- CaMgAu6 (space group Pmm2): r2SCAN maximum ρλ over the transport axes 14.3 ×10⁻¹⁶ Ω m²
- Y5ScCu6 (space group Immm, No. 71): r2SCAN maximum ρλ over the transport axes 14.0 ×10⁻¹⁶ Ω m²
- SrYMgIn (space group P4mm, No. 99): r2SCAN maximum ρλ over the transport axes 60.9 ×10⁻¹⁶ Ω m², spin polarisation of the current -1 %
- La3CuO (space group Pnma): r2SCAN maximum ρλ over the transport axes 37.5 ×10⁻¹⁶ Ω m²
- Zr6ZnC4 (space group Cmcm, No. 63): r2SCAN maximum ρλ over the transport axes 40.2 ×10⁻¹⁶ Ω m²
- Sr2MgAu2 (space group P4/mbm): r2SCAN maximum ρλ over the transport axes 22.3 ×10⁻¹⁶ Ω m²
- Ca6Pt2O (space group P2_1/c, No. 14): r2SCAN maximum ρλ over the transport axes 52.0 ×10⁻¹⁶ Ω m²
- Ba2ZrTaS6 (space group P21/c): r2SCAN maximum ρλ over the transport axes 32.9 ×10⁻¹⁶ Ω m²
- Pd7AgSe2 (space group I4/mmm, No. 139): r2SCAN maximum ρλ over the transport axes 16.5 ×10⁻¹⁶ Ω m²
- Sr2PtAgN (space group P4/mmm, No. 123): r2SCAN maximum ρλ over the transport axes 30.3 ×10⁻¹⁶ Ω m²
- AgBiO3 (space group Cmmm, No. 65): r2SCAN maximum ρλ over the transport axes 48.4 ×10⁻¹⁶ Ω m²
- Ba3Pt2As4 (space group C2/m, No. 12): r2SCAN+rVV10 maximum ρλ over the transport axes 91.2 ×10⁻¹⁶ Ω m²